First-principles data

Cs2AgGaF6 (Fm-3m), (110) surface, 6.4 Å film by PBE+D3 (remark: doubtful: it includes the strain energy of another functional's geometry) → γ_surf 0.43 J m⁻²